First-principles data

| Formula | Symmetry | Method | Result |
|---|---|---|---|
| K2CuNpO6 | I4/m | r2SCAN+U | theoretical density 5.57 g/cm^3 |
| Cs4Tl2Ti2O7 | P21/c | DFT (r2SCAN) | theoretical density 5.03 g/cm^3; E_hull (compound itself excluded from the hull) 26 meV per atom; cohesive energy (E_coh) 4.61 eV/atom |
| Mn3Co3GeSiP | P-6 | DFT (r2SCAN) | theoretical density 7.28 g/cm^3; E_hull (compound itself excluded from the hull) 32 meV per atom; cohesive energy (E_coh) 4.41 eV/atom; DOS(E_F) 0.32 per eV per atom |
| TbMgB5O10 | P21/c | DFT (r2SCAN) | theoretical density 4.36 g/cm^3; E_hull (compound itself excluded from the hull) -11 meV per atom |